Calculated properties

Calculations on Si-Ge scission by HO2⁻(aq) (no O-O scission in the anion, SiGe modeled as the cluster Si(GeH3)(OH)2-GeH3) (plus 3 explicit H2O, etchant conc. 1 M, proceeding associatively) with ωB97M-V/SMD//B3LYP-D4 (remark: this method missed its lab check) yield a Gibbs free energy change from the separated reactants to the product complex at 25 °C of -90.0 kJ mol⁻¹. Calculations on 1-hexene adsorbed on amorphous HfO2 with 6.7 OH per nm² (1.19 nm² cell) with transition-state theory on optB88-vdW//r2SCAN+rVV10 (remark: not checked against measurements; one patch of a glass that a learned potential made) yield an Arrhenius E_des for intact molecular desorption at 250 °C of 0.85 eV, a 150 °C rate constant for desorption as the intact molecule, as log10(k/s⁻¹) of 6.8, a 250 °C rate constant for desorption as the intact molecule, as log10(k/s⁻¹) of 8.7, a 350 °C rate constant for desorption as the intact molecule, as log10(k/s⁻¹) of 10.0 and a 450 °C rate constant for desorption as the intact molecule, as log10(k/s⁻¹) of 10.9. With RPBE, we obtain for an ordered alloy with Sc on 1 of 4 Al sites in AlN (space group P63mc) (wurtzite structure, neutral Al3ScN4 cell of symmetry P3m1, Sc fills whole (0001) planes, in shear on (10-10) along [-12-10], other stresses relaxed) (remark: not checked against measurements; earlier instabilities weren't tested) an ideal shear strength τ_max (first peak of true stress vs. strain) of 12.9 GPa, an engineering shear strain γm corresponding to the stress maximum of 21 % and a change in ideal shear strength relative to the pure host of -28.5 %. With HSE06, we obtain for an adatom of H on free-standing monolayer WS2 (2H) under 2% biaxial tension (remark: not checked against measurements) a binding energy of the free neutral atom to the sheet (positive if bound) of 0.41 eV. Calculations on Rh_2 cluster on the clean InP(110) surface (lowest-energy motif found, surface reactions not excluded) with r2SCAN+rVV10 (remark: this method missed its lab check; an atom lies within the surface; it reacts with the surface, and a lower structure may well be missing) yield a per-atom dissociation energy of the supported cluster into isolated adatoms of 1.16 eV, a formation energy per atom relative to the bulk metal of 0.35 eV and a binding energy per atom relative to free atoms (positive = bound) of 5.43 eV. Calculations on the reaction HexSH → C6H13S* + H* (by S-H scission; HexSH = hexanethiol) on Cu(111) (clean surface) (lateral cell area: 0.88 nm²) with r2SCAN+rVV10 yield a Bader net atomic charge of the reacting S at the saddle point of -0.25 e and a Bader net atomic charge of the reacting H at the saddle point of -0.04 e. Calculations on a threefold-coordinated Si atom with one dangling bond and three O neighbours, near the interface between SiO2 and Si0.75Ge0.25(001) strained to the Si lattice (3.6 Å into the amorphous SiO2 from interface 2, total charge 0, reaction: Si-H + H2O → Si-OH + H2) with RPBE + transition-state theory with a kT/h prefactor (remark: one path at one site in one model; the products have a lower arrangement; not checked against measurements) yield a log10 of the ZPE-corrected reverse rate constant in s⁻¹ at 125 °C of -10.1 and a log10 of the ZPE-corrected reverse rate constant in s⁻¹ at 400 °C of -0.5. With ωB97X-D3(BJ), we obtain for gaseous NbFCl2⁻ (quartet, anion of: dichlorofluoroniobium) a ZPE of 0.092 eV.